DFT results

Q: What does r2SCAN molecular dynamics give for one impact of a neutral 25 eV F atom on bare TiN(100) (incident along the normal, on a line that passes 1.08 Å from N at the top and 1.12 Å from Ti 0.2 Å below the top, slab at 0 K) (remark: one trajectory, not a mean)?
A: The end-of-run kinetic energy of the non-escaping atoms at t = 408 fs is 8.61 eV, the increase in potential energy at the end of the 408 fs run is 4.35 eV and the energy lost to the surrounding solid (modeled as damping) by the end of the simulation at 408 fs is 11.55 eV.

Task: estimate the r²SCAN result for an O atom (bonded to 2 Ga and 1 Zn; 3.88 Å from the defect) at an O vacancy holding one H (charge -1; as H on metal; the missing O was bonded to 2 In, 1 Ga and 1 Zn; nearest metals Zn at 1.9 Å, In at 2.3 Å, In at 2.3 Å, Ga at 2.5 Å and In at 3.4 Å) in amorphous In-Ga-Zn oxide (In:Ga:Zn = 1:2:1) (remark: such values missed their lab check; a learned potential made the glass; it may ionize in a larger cell; metals trap two of the electrons, and in HSE06 such forms are almost never as stable as charge +1).
Answer: C_Q(¹⁷O) 4.88 MHz and EFG asymmetry parameter η 0.40

Q: What does rev-vdW-DF2 give for an ordered monolayer of the aminosilane C15H33NSi (O-H* + R-SiMe2(NMe2) → O-SiMe2R* + HNMe2, R = undec-10-enyl) on OH-terminated α-Al<sub>2</sub>O<sub>3</sub>(0001) with a bridging OH density of 15.3 nm⁻² (surface density 2.56 molecules per nm², 2 in each cell) (remark: this kind of calculation missed its lab check; such changes were mostly too negative)?
A: The coating-induced vacuum level shift without band bending is 0.41 eV.

Task: estimate the r2SCAN+rVV10 result for the etch step (*O)3SiH + H2O(g) → (*O)2SiH(OH) + *OH (H2O breaking the Si-O back bond) on α-cristobalite SiO<sub>2</sub> (101) slab, Si-H coverage 4.9 nm⁻² (cell area 1.63 nm²) (remark: charges from the smooth valence density).
Answer: overall Bader (AIM) charge on the atoms of gas-phase origin at the TS geometry -0.07 e and net charge of the gas-derived atoms from Bader analysis of the adsorbed product state -0.10 e

Q: What does transition-state theory with Eckart tunneling on r2SCAN-D4//ωB97X-D3(BJ) give for the gas-phase protolysis Rh(EtCp)(chd) + CH3OH → Rh(CH3O)(chd) + EtCpH (EtCpH: 1-ethylcyclopentadiene, chd: 1,3-cyclohexadiene) (remark: the same calculation in ωB97M-V missed its lab check on rates)?
A: The log₁₀ of the rate coefficient in cm³ molecule⁻¹ s⁻¹ at 100 °C in the high-pressure limit is -29.9, the log₁₀ of the rate coefficient in cm³ molecule⁻¹ s⁻¹ at 200 °C in the high-pressure limit is -26.2, the log₁₀ of the rate coefficient in cm³ molecule⁻¹ s⁻¹ at 300 °C in the high-pressure limit is -24.1 and the log₁₀ of the rate coefficient in cm³ molecule⁻¹ s⁻¹ at 400 °C in the high-pressure limit is -22.6.

Task: estimate the HSE06-D3(BJ) on r2SCAN+rVV10 geometries result for a bilayer of α-In2Se3-type Al2Te3 (fourfold side down) on α-In2Se3-type Al2Te3 (fourfold side up) in AcBbA AbBcA stacking (sites lettered from the bottom, anions in capitals) (remark: not checked against measurements; sensitive to the layer spacing, which this method didn't relax).
Answer: relative stacking energy ΔE (reference: AcBbA BcCaB) 142.78 meV per unit cell

Task: estimate the harmonic transition-state theory on rev-vdW-DF2 result for the reaction SiC(CH3)(CHC(CH3)(O))(O)* → acac* + Si* on Rh(100) (acac: acetylacetonate) (remark: this method missed its lab check on barriers).
Answer: log10(k<sub>1</sub>/s⁻¹), forward step, T = 200 °C 12.1, log10(k<sub>1</sub>/s⁻¹), forward step, T = 300 °C 12.2, log10(k<sub>1</sub>/s⁻¹), forward step, T = 400 °C 12.3 and log10 of the backward rate constant in site⁻¹ s⁻¹ at 300 °C and unit coverages 0.0

Q: What does r2SCAN+rVV10//rev-vdW-DF2 give for NiCp2 adsorbed on Ni/Si-terminated NiSi(111) precovered with 2.6 N(CH3)2 per nm² (supercell area of 1.54 nm²) (remark: the same calculation in rev-vdW-DF2 missed its lab check on clean surfaces)?
A: The binding energy to the surface (negative if bound) is -0.95 eV and the shift in adsorption energy vs. the clean surface (positive if weaker) is 0.82 eV.

Task: estimate the HSE06 on r2SCAN+rVV10 geometries result for perovskite BaTiO3 with 2 Bi for Ba and 2 Sc for Ti in 8 formula units (one quasi-random cell, stress-free) (remark: not checked against measurements).
Answer: energy of formation from the perovskites, 0.75 BaTiO<sub>3</sub> + 0.25 BiScO<sub>3</sub> 5.2 meV per formula unit

Task: estimate the r²SCAN result for a Si vacancy near the interface of nitrided SiO2 on Si(110) (8.4 Å into the Si from interface 1, Si coordination 4) (remark: one site in one model; one charge is only metastable; the same calculation in HSE06 missed its lab check).
Answer: +2/+1 trap level above the silicon valence band edge -0.23 eV and +1/0 trap level above the silicon valence band edge -0.01 eV

Q: What does HSE give for C on N's site next to Ga on Al's site in wurtzite AlN (space group P63mc) (charge +1, spin 1, about C1 symmetry, nucleus: N with 4 Al at 1.85 to 1.93 Å, 3.14 Å from the atom with the most spin)?
A: The atomic p spin population ρ<sub>p</sub> (PAW sphere) is 0.042 electrons.

Q: What does r2SCAN-D4/SMD//B3LYP-D4 with no outer waters give for the aqueous conversion of [Sr(C10H12N2O8)(H2O)3]²⁻ (tricapped trigonal prismatic, singlet, ligand bound by 2 amine N and 4 carboxyl O) to [Sr(C10H12N2O8)(H2O)]²⁻ (pentagonal bipyramidal, singlet, ligand bound by 2 amine N and 4 carboxyl O) (balanced by liquid water; ligand, in any protonation state: ethylenediaminetetraacetate) (remark: not checked against measurements)?
A: The standard Gibbs energy difference (products − reactants) at 25 °C is -11.8 kJ mol⁻¹.

Task: estimate the r²SCAN result for Ca on C's site in C (space group Fd-3m) (charge +2, 2 unpaired electrons) (remark: rough, as its spin state depends on the k-points).
Answer: Ca–C distance to the 3 nearest C neighbors 1.99 Å, stretching force constant between calcium and each of its 3 nearest carbon atoms 18.7 eV/Å², Ca–C distance (4th nearest C atom) 2.01 Å and bond-stretching force constant k between Ca and its 4th closest C atom 18.2 eV/Å²

Task: estimate the r2SCAN on r2SCAN+rVV10 geometries result for a surface Hf atom (bonded to 6 O, and to Cl of the adsorbate; 3.2 Å below the adsorbate-free surface's top heavy atom; one of 2 alike) beside reacted WCl6 (split into Cl5W (on Hf and O) and Cl (on Hf)) on amorphous HfO<sub>2</sub> with a surface OH density of 6.7 nm⁻² (θ = 0.84 nm⁻²) (remark: one small patch, and a learned potential made the glass; other products may be lower).
Answer: Bader effective charge of hafnium in the ground state 2.64 e and atoms-in-molecules (AIM) charge on Hf with the core vacancy present and its charge counted 2.77 e

Q: What does HSE give for an O vacancy near the interface of HfO2/SiO2 on Si(001) (model 2) (0.1 Å into a-SiO<sub>2</sub> from interface 3, where SiO<sub>2</sub> meets HfO<sub>2</sub> (second interface), neighbours: 1 Hf, 1 Si) (remark: one site in one model; shallow levels aren't counted; a nearby site is lower; a lower state of another sort isn't counted; includes a wider rearrangement of the stack)?
A: The stable defect charge at E<sub>F</sub> − E<sub>V</sub> = 0, with E<sub>V</sub> that of Si is 2 e and the stable charge state at the Si CBM is 0.00 e.

Q: What does DFT-LDA give for a parallel bilayer of GaSe-type AlS on GaS sliding from AbbA BccB to AbbA CaaC stacking (bottom-up stacking notation, uppercase anions, strained into a commensurate 1×1 cell) (remark: not checked against measurements; the LDA lacks long-range dispersion)?
A: The interlayer binding energy (in AbbA CaaC stacking) is 8.25 meV/Å².

Task: estimate the PBEsol ΔSCF on HSE06 geometries result for an In atom (bonded to 6 O at 2.08 to 2.41 Å; 2.8 Å from the defect's centre; 0.7 Å into the amorphous InGaZnO4 from the interface) at an O vacancy with added N (charge +5; 1.9 Å into the amorphous InGaZnO4 from the interface) in a stack of amorphous Al2O3 on amorphous InGaZnO4 (remark: atoms' shifts narrowly missed their lab check; one small model of the interface; includes a wider rearrangement of the stack; an unsure alignment; atoms move off their sites; the passivant doesn't stay bonded at the defect).
Answer: In 3d core-electron binding energy shift (ΔCEBE), zeroed at the interior average of the amorphous InGaZnO<sub>4</sub> film without the defect 0.94 eV, initial-state contribution to the In 3d core-level shift relative to the mean line position inside defect-free amorphous InGaZnO<sub>4</sub> 0.92 eV and screening contribution to the In 3d binding-energy shift with respect to the average inside the a-InGaZnO<sub>4</sub> without the defect 0.02 eV

Task: estimate the GGA-PBEsol result for the band of the skeletal bend at Ge bonded to three Ge and N (one mode per cell) at the reacting site after the step Hf(NEtMe)4 → Hf(NEtMe)3* + NEtMe* on pristine Ge(100) in the p(2×2) asymmetric-dimer structure (1.3 nm² surface cell) (remark: not checked against measurements; another conformer than in r2SCAN+rVV10; the product may have lower forms; rough, from few k-points).
Answer: integrated IR absorption intensity per cell, summed over both in-plane polarisations 64 km/mol

Task: estimate the r2SCAN+rVV10 result for a 5-atom Mn cluster on the bare RuO<sub>2</sub>(110) surface (lowest-energy structure found, unreacted with the surface) (remark: this method missed its lab check; rests on an intact structure that is metastable against reacting with the surface; the slab's magnetism may be an artefact).
Answer: energy released per atom when isolated adatoms aggregate into the cluster (positive if exothermic) -0.03 eV, reaction energy for cluster(N) → cluster(N−1) + isolated adatom, all adsorbed -0.11 eV and average energy per atom needed to remove all atoms of the cluster from the surface to vacuum as free atoms 3.88 eV

Q: What does HSE give for In replacing As near the interface of HfO<sub>2</sub> on In-terminated InAs(001) (5.0 Å into the InAs from interface 2, the lower cation-terminated (001) face of InAs against HfO2, at a site bonded to 4 In) (remark: one site in one model)?
A: The net spin magnetic moment in charge state -1 is 1 Bohr magnetons, the shortest bond length of the In atom, to In, charge state -1 is 2.696 Å, the IAO charge of the In atom, charge state -1 is -0.27 e and the Hirshfeld spin population of the most spin-polarized atom, In, charge state -1 is 0.24 Bohr magnetons.

Q: What does r2SCAN+rVV10 give for the reaction 1/2 Br2(g) → Br(surface) on Br adsorbed on clean Mo(211), coverage 12.4 nm⁻² (0.97 nm² supercell) (remark: this method missed its lab check; a rebuilt layer, which a real surface needn't reach; r2SCAN+rVV10's magnetism here may be an artefact)?
A: The average reaction energy from zero to this coverage is -2.12 eV and the mean differential reaction energy over the coverage step from 8.3 per nm² to this coverage is -0.53 eV.

Q: What does r2SCAN with a full core hole give for an O atom (neighbours In at 2.12 Å (which has 6 O), In at 2.13 Å (5 O), In at 2.17 Å (6 O), In at 2.17 Å (6 O)) in amorphous-phase In<sub>2</sub>O<sub>3</sub> (melt-quench model no. 6, without defects, 1 eV smearing, energy calibration from the experimental ZnO peak position) (remark: not checked against measurements; a learned potential made the glass)?
A: The σ<sub>peak</sub> (O K-edge absorption, 1st of 3 peaks) is 1.19 Mb, the O K-edge XANES peak height (absolute cross section, 2nd of 3 peaks) is 0.70 Mb and the O K-edge XAS peak height (absolute cross section, 3rd of 3 peaks) is 0.75 Mb.

Task: estimate the r²SCAN result for a Zn atom (bonded to 4 O; to 5 O without the defect; 2.56 Å from the defect) at an O vacancy (charge 0; the missing O was bonded to 1 In, 1 Ga and 2 Zn; nearest metals Ga at 1.6 Å, Zn at 1.7 Å, In at 2.1 Å, Zn at 2.6 Å and Ga at 3.3 Å) in non-crystalline In–Ga–Zn oxide with [In]:[Ga]:[Zn] = 1:1:4 (remark: such values missed their lab check; a learned potential made the glass).
Answer: ⁶⁷Zn NQCC (C_Q) 27.1 MHz and EFG asymmetry parameter η 0.42

Q: What does HSE give for C<sub>Si</sub>-Si<sub>C</sub> in 4H-SiC (4H polytype, charge +1, spin 1/2, on the hexagonal site of C and the quasi-cubic site of Si, about Cs symmetry, nucleus: C with 3 C at 1.64 to 1.65 Å and 1 Si at 1.84 Å, part of the defect, 1.84 Å from the atom with the most spin)?
A: The ¹³C Fermi contact term a is -5.34 MHz, the b(¹³C) (where A∥ = a + 2b) is 0.76 MHz, the spin density integrated over the atom's Voronoi cell is 0.000 electrons, the spin-up minus spin-down s occupation in the atom's PAW sphere is -0.001 electrons and the atomic p spin population ρ<sub>p</sub> (PAW sphere) is -0.002 electrons.

Q: What does PBEsol + Kubo-Greenwood give for titanium atoms randomly occupying silicon lattice sites in titanium silicide TiSi (space group Pnma) (24% of Si sites or 12.0 defects per 100 total sites, initial magnetic moments parallel, no phonons, isotropic average) (remark: may be somewhat high, as the method gives the perfect crystal a resistivity too; the host has few or slow carriers, so it may be off severalfold; the lattice partly rebuilt itself on relaxing; a cell changed shape, which a film might not allow; relaxed without spin)?
A: The single-spin-channel residual resistivity ρ<sub>0</sub> (spin parallel to the initial magnetisation) is 360 uOhm cm and the ρ<sub>0</sub>↓ (↓ = spin antiparallel to the starting moments) is 360 uOhm cm.

Task: estimate the LAK on r2SCAN geometries result for a Zn atom (bonded to 4 O at 1.96 to 2.12 Å) in amorphous Ga-Zn mixed oxide with a molar Ga-to-Zn ratio of 1:1 (defect-free, melt-quenched sample 8) (remark: such values missed their lab check; a learned potential made the glass).
Answer: ⁶⁷Zn NQCC (C_Q) -18.2 MHz

Q: What does DD-PBE0 on r2SCAN geometries give for an interstitial Sc atom in OSG (SiCOH) with two methyl groups per three Si atoms (charge state +1, averaged over cells) (remark: not checked against measurements; the glass is a bond-switching model; charge or spin leaves the guest in some cells; an electronic state is unsure; a saddle is unconfirmed; a lower path may be missing)?
A: The energy barrier to migrate 10 Å from the most stable site is 4.42 eV.

Q: What does r²SCAN give for an O atom (bonded to 4 In; 3.07 Å from the defect) at an O vacancy with one H 4.0 Å away (charge -1; as H on metal; the missing O was bonded to 4 In; the metals nearest to the vacant site are In at 1.7 Å, In at 1.9 Å, In at 2.0 Å, Zn at 3.7 Å and Ga at 3.8 Å) in non-crystalline In–Ga–Zn oxide with [In]:[Ga]:[Zn] = 4:1:1 (remark: such values missed their lab check; a learned potential made the glass; metals trap two of the electrons, and in HSE06 such forms are almost never as stable as charge +1)?
A: The C_Q(¹⁷O) is 2.49 MHz and the EFG asymmetry parameter η is 0.61.

Q: What does r²SCAN give for TiAl intermetallic (space group P4/mmm) (L1_0 structure, (001) plane stretched equally in both in-plane directions, free to relax along its normal) (remark: not checked against measurements; run without spin, though a magnetic state lies lower at the highest stress; in r2SCAN an instability sets in before the peak)?
A: The theoretical biaxial strength at the first true-stress peak is 9.12 GPa, the nominal equibiaxial strain at the stress maximum is 8 % and the theoretical strength as a fraction of the biaxial elastic modulus is 0.047.

Task: estimate the LAK + Landauer transport result for interstitial F at the Σ3 (112)[1-10] symmetric tilt grain boundary in L12 Al3Sc (solute coverage 1.22 atoms/nm²) (remark: the same calculation in r2SCAN missed its lab check on pure metals' clean boundaries; may not be converged).
Answer: excess specific resistance relative to the clean boundary -0.040 fΩ m², RA 1.74 fΩ m², mean electron reflectance 49.4 % and area-normalized Landauer conductance 0.2838 ×10¹⁵ S/m²

Q: What does r²SCAN give for the V_Pd–He complex in palladium silicide Pd<sub>2</sub>Si (space group P-62m) (most stable Pd vacancy site, He with 5 Si and 12 Pd neighbors) (remark: not checked against measurements)?
A: The vacancy trapping energy of interstitial helium neglecting zero-point energy (positive when trapping is favorable) is 1.38 eV and the ZPE-corrected binding energy of interstitial helium to the vacancy (positive for attraction) is 1.38 eV.

Task: estimate the PBEsol on rescaled r2SCAN geometries result for the Mn_Co + O_i defect complex in Co (space group Fm-3m) (108-atom host supercell) (remark: not checked against measurements; the functionals find different magnetic states).
Answer: E<sub>b</sub> of the most stable configuration found (E<sub>b</sub> > 0 for attraction) 0.300 eV